Simulation summary

When SiO2 [P6422] ((0001) in-plane biaxial strain of +1.6%) is calculated with DFT (PBEsol), the energy relative to the unstrained structure is 2.962 meV/atom and the half-trace of the in-plane stress tensor (compression negative) is 2.274 GPa.